Au₃Cu₂La₂ in No. 12 (at 1 GPa) was studied in PBEsol, where its volume per atom equals 19.9 Å^3/atom. CdHg2ZnTe4 in R3m was studied in HSE06, where its calculated band gap E_g equals 0.68 eV. thiourea (CH₄N₂S) phase VI (at 4 GPa) was studied in HSE06+D3, where its effective mass of electrons equals 1.48 m₀. Within HSE06, ScAuIn5 in P4/mmm is found to have a density of electronic states g(E) within roughly 0.2 eV on either side of the Fermi level of 0.338 states/eV per atom. CaCo3SiGe3O12 in R-3 was studied in LDA+U (remark: doubtful), where its reciprocal of the direction-averaged inverse hole effective mass equals 4.408 m₀. Within LDA, wurtzite-stannite Cu₂HgS₄Si is found to have a calculated E_g (direct) of 0.445 eV. Ni₄Ti₃ in No. 139 was studied in r2SCAN, where its density equals 6.942 g/cm^3, its mean nearest-neighbor separation equals 2.491 angstrom, its unit-cell parameter a equals 3.078 angstrom, its length of lattice vector c equals 19.11 angstrom and its average Ni-site bond length (14 nearest neighbors) equals 2.718 angstrom. Within PET-OMat-S (machine-learned potential), Al₈Ti in No. 139 is found to have a c44 of 28.09 GPa, a ν (Hill average) of 0.426, an isotropic aggregate V_P of 6.025 km s⁻¹, a transverse elastic wave velocity in the polycrystal of 2.167 km s⁻¹ and a θ_D^el of 288.8 K. Within mBEEF, KBi2NbSe6 in C2/m (remark: doubtful: it includes the strain energy of another functional's geometry) is found to have a formation energy from the elements of -0.52 eV per atom. Within PET-OMat-S (machine-learned potential), Co₅NiRh₄ in No. 187 (+1% uniaxial strain along [11-20]) is found to have an E(ε) − E(0) of 1.060 meV/atom and a uniaxial tensile stress (negative in compression) of 2.714 GPa. Within EV93, Ga2AlN2Sb in P63mc (at 1.5 GPa) (remark: doubtful) is found to have a density of electronic states g(E) within roughly 0.4 eV on either side of the Fermi level of 0.196 states/eV per atom. Ir₂Ru₃Si₅ in No. 12 (on the lattice of Co3Ir2Si5) was studied in PBEsol, where its density of electronic states g(E) within roughly 0.2 eV on either side of the Fermi level equals 0.319 states/eV per atom. Within BEEF-vdW, AgCaGe in No. 194 is found to have a volume per atom of 22.9 Å^3/atom. CaCl₆Ti in No. 148 was studied in PBEsol, where its bulk elastic modulus equals 19 GPa. C₃IrNP₂Sr₃ in No. 6 was studied in AM05 (remark: doubtful: it includes the strain energy of another functional's geometry), where its formation energy from the elements equals -0.31 eV per atom. Within PBE0, Cd2Mg4S5Se in P3m1 (+4.5% shear strain between [11-20] and [0001]) is found to have a calculated band gap E_g of 2.97 eV. Within RPA@r²SCAN, PtSe₂Te₂Ti in No. 164 is found to have a formation energy from the elements of -0.59 eV per atom. Within PBEsol, CdMgSe₂ in No. 156 (+3.6% shear strain between [11-20] and [1-100]) is found to have an E(ε) − E(0) of 1.552 meV/atom and a shear stress of 0.506 GPa. Within HSE06+D3, O₂S in No. 41 (-2% uniaxial strain along [010]) is found to have a calculated band gap E_g of 4.51 eV. Within LDA, AgCuZnGeTe4 in I-4 (remark: doubtful: it includes the strain energy of another functional's geometry) is found to have a formation energy from the elements of 0.01 eV per atom. MgSc₂Se₂Te₂ in No. 5 was studied in PBEsol, where its G_VRH equals 6.77 GPa, its Young's modulus (Voigt–Reuss–Hill average) equals 18.29 GPa, its ν (Hill average) equals 0.351, its isotropic aggregate V_P equals 2.740 km s⁻¹ and its transverse elastic wave velocity in the polycrystal equals 1.313 km s⁻¹. Within PBEsol, LuRbTe₂ in No. 194 is found to have a reciprocal of the direction-averaged inverse hole effective mass of 0.343 m₀, a G_VRH of 18.56 GPa, a Young's modulus (Voigt–Reuss–Hill average) of 46.37 GPa, a c11 of 54.26 GPa and a c12 of 19.43 GPa. AsSb in No. 225 was studied in LDA (VWN) (remark: doubtful: the k-mesh, or the interpolation on it, may be too coarse), where its density of electronic states g(E) within roughly 0.2 eV on either side of the Fermi level equals 0.300 states/eV per atom and its average Fermi velocity equals 7.290 10⁵ m/s. Within r2SCAN, HfLa₂Pt₄Ti₂Zr in No. 21 (on the lattice of La2Sc2HfZrPt4) is found to have a θ_D^el of 218.5 K.